Calculated properties

gaseous CF3COOH (name: trifluoroacetic acid) was studied in binary-encounter-Bethe (BEB) theory on G0W0 levels//ωB97X-D3(BJ) (remark: not checked against measurements), where its total ionization cross section at an incident electron energy of 200 eV equals 8.75 Å², its total ionization cross section at an incident electron energy of 500 eV equals 5.74 Å² and its total ionization cross section at an incident electron energy of 1000 eV equals 3.65 Å².

The K_i-Zr_Si associate in low quartz (silicon dioxide) (charge 0, spin 1/2, about C1 symmetry, nucleus: O with 1 Si at 1.58 Å, 1 Zr at 2.02 Å and 1 K at 2.58 Å, 2.02 Å from the atom with the most spin) was studied in PBEsol on HSE06 geometries (remark: this charge is never the stable one), where its Fermi contact hyperfine coupling a_iso of ¹⁷O equals -15.5 MHz, its anisotropic part b of the ¹⁷O hyperfine interaction (A∥ = a_iso + 2b) equals -1.56 MHz, its ¹⁷O nuclear quadrupole coupling e²Qq/h equals -2.98 MHz and its atomic spin population (Voronoi partitioning) equals 0.043 electrons.

Within DFT-HSE06, a Ta_Hf center in ordered Hf0.5Zr0.5O2 in Pc (polar orthorhombic phase, Hf and Zr in alternate (001) planes, charge -1, spin 1, about C1 symmetry, nucleus: Ta with 7 O at 2.11 to 2.30 Å, part of the defect and with the most spin) (remark: transition-metal guests' couplings missed their lab check; much of the isotropic part may be the PAW potential's error; the PAW potential made test molecules' isotropic parts too large; the orbital term is left out, and may be large; the isotropic part lacks core polarization; in a test radical the isotropic part was over 25% off the all-electron value) is found to have an A(¹⁸¹Ta) principal component (smallest in magnitude) of -402 MHz, a tantalum-181 hyperfine A-tensor principal value of intermediate magnitude of -442 MHz and a ¹⁸¹Ta A-tensor principal component with the largest absolute value of -455 MHz.

Within binary-encounter-Bethe (BEB) theory on G0W0 levels//ωB97X-D3(BJ), gaseous ZrCl2(OtBu) (name: (tert-butoxo)dichlorozirconium) (remark: not checked against measurements) is found to have a kiz (Maxwellian, Te = 2 eV) of 7.6e-16 m³/s, a kiz (Maxwellian, Te = 3 eV) of 5.4e-15 m³/s, a kiz (Maxwellian, Te = 5 eV) of 3.4e-14 m³/s and a kiz (Maxwellian, Te = 10 eV) of 1.7e-13 m³/s.

gallium-doped Hf0.25Zr0.75O2, antipolar orthorhombic phase (Pbca), 6.25% of cation sites doped, 1.56% of oxygen sites vacant as compensation (stress-free, one quasi-random Zr23Hf7Ga2O63 cell) was studied in r2SCAN+rVV10, where its effective CN of Ga equals 5.0, its average first-shell bond length of Ga equals 1.985 angstrom, its effective CN of Zr equals 6.7, its average first-shell bond length of Zr equals 2.144 angstrom, its effective CN of Hf equals 6.8 and its average first-shell bond length of Hf equals 2.132 angstrom.

Within r2SCAN+rVV10, a C atom (in C2H5O; bonded to 3 H and C) of the adsorbed product of the step OH* + EtOH → OEt* + H2O on OH-covered β-Ga2O3(010) (terminal hydroxyl density 5.8 nm⁻², bridging hydroxyl density 5.8 nm⁻²) (coverage 0.73 per nm²) (remark: the product may have lower forms) is found to have a length of the C–H bond of 1.09 angstrom, a d(C–C) of 1.52 angstrom and a Δz above the uppermost heavy atom of the adsorbate-free surface of 1.0 angstrom.

Within DFT-HSE06, F_O in amorphous Ga-Zn oxide (Ga:Zn = 1:1) (at an O site originally bonded to Ga at 1.85 Å, Ga at 1.86 Å, Ga at 1.87 Å, Fermi level at the conduction band minimum, against ½F2 and ½O2) (remark: a learned potential made the glass; not checked against measurements; one site in one model) is found to have an E_f (q = +1) of 0.12 eV.

a Si₂Ge-back-bonded Ge dangling bond near the interface of SiO2 with strain-free Si0.5Ge0.5(001) (0.9 Å into the Si0.5Ge0.5 from interface 1, total charge -1, reaction: Ge-H + H in a bond of the channel → bare Ge + H2) was studied in DFT-r2SCAN (remark: one path at one site in one model; the bonds that change differ from those named; the same calculation in HSE06 missed its lab check), where its ΔE‡ (forward) equals 0.41 eV, its ETS − EFS equals 0.26 eV and its reaction energy (negative = exothermic) equals 0.15 eV.

The Ta_Hf-La_Hf associate in monoclinic hafnia (charge +1, spin 1/2, about C1 symmetry) was studied in PBEsol on HSE06 geometries, where its spin population summed over all Hf atoms equals -0.02 electrons, its spin population summed over all La atoms equals 0.03 electrons, its spin population summed over all O atoms equals 0.99 electrons and its spin population summed over all Ta atoms equals 0.00 electrons.

Within LAK on r2SCAN geometries, an O atom (bonded to 2 Ga and 1 Zn; 2.73 Å from the defect) at interstitial H (charge -1; as H on metal; nearest metals Ga at 1.5 Å, Ga at 2.7 Å, Ga at 2.8 Å, Ga at 3.2 Å and Zn at 3.3 Å) in amorphous InGaZnO4 with a low mass density of 5.53 g cm⁻³ (remark: such values missed their lab check; a learned potential made the glass; usually not the lowest form at this charge; includes a lasting rearrangement of the glass) is found to have a ¹⁷O NMR quadrupolar coupling parameter C_Q of 3.84 MHz.

solid Al(C14H23N2O2)(Me)2 (C14H23N2O2 has SMILES CC(C1=NC(C(C)C)CO1)=C1[N-]C(C(C)C)CO1) (molecular crystal, space group P212121, 8 formula units per primitive cell) was studied in r2SCAN+rVV10//rev-vdW-DF2 (remark: the same calculation in rev-vdW-DF2 missed its lab check on differences between like compounds), where its magnitude of the static lattice energy (vibrations neglected) equals 122.1 kJ/mol and its sublimation enthalpy at 298 K, estimated as the static lattice energy magnitude minus 2RT equals 117.2 kJ/mol.

Within ωB97X-D3(BJ), the transition state of the gas-phase protolysis GeCl2(OCH3)2 + CH3OH → GeCl(OCH3)3 + HCl (singlet path) is found to have a breaking Ge–Cl bond length of 2.82 angstrom, a Mayer bond order of the breaking Ge–Cl bond of 0.37, a breaking H–O bond length of 1.10 angstrom, a Mayer bond order of the breaking H–O bond of 0.59, a Ge-O distance (forming bond) of 1.87 angstrom and a MBO(Ge···O) for the bond being formed of 0.73.

Within RPBE, an adsorbed Ni monomer on compressively strained Mo(110) (1.5%, biaxial) (remark: the same calculation in r2SCAN+rVV10 missed its lab check on metal adatoms) is found to have an adatom adsorption energy E_ads (gas-phase atom as zero, negative if bound) of -4.102 eV.

Cr on Ga's site in wurtzite GaN in P63mc (charge -1, spin 2, about C3v symmetry, nucleus: N with 4 Ga at 1.93 to 1.96 Å, 4.95 Å from the atom with the most spin, mean of 6 alike) was studied in PBEsol on HSE06 geometries, where its ¹⁴N isotropic hyperfine coupling constant equals 2.16 MHz, its ¹⁴N anisotropic hyperfine constant b (A∥ = a + 2b) equals 0.08 MHz, its ¹⁴N quadrupole coupling constant e²qQ/h equals -0.25 MHz and its atomic spin population (Voronoi partitioning) equals 0.008 electrons.

An O atom (bonded to 1 In and 2 Ga; 3.61 Å from the defect) at an O vacancy holding two H (charge +2; as one H on metal and a hydroxyl; the missing O was bonded to 1 In, 1 Ga and 1 Zn; nearest metals Zn at 1.9 Å, Ga at 2.1 Å, In at 2.9 Å, Ga at 3.3 Å and Ga at 3.3 Å) in a-In–Ga–Zn–O with cation ratio In:Ga:Zn = 1:2:1 was studied in LAK on r2SCAN geometries (remark: such values missed their lab check; a learned potential made the glass), where its ¹⁷O NMR quadrupolar coupling parameter C_Q equals -3.45 MHz.

Within LAK on r2SCAN geometries, cubic BN (F-43m) with Se on 1.56% of the N sites (1.3×10²¹ cm⁻³) (periodic array of neutral dopants, at the undoped r2SCAN lattice, no spin-orbit coupling) (remark: not checked against measurements) is found to have a shift of the valence band maximum on doping, referenced to the host atomic cores of 0.081 eV, an unfolded weight at the valence band edge Ev of 92 %, a projection of the VBM state onto Se of 5.5 %, a host-core-aligned shift of the conduction band minimum (CBM) with doping of -0.151 eV, a band-unfolding weight of the CBM state of 99 % and a percentage contribution of selenium to the conduction band minimum (CBM) of 3.7 %.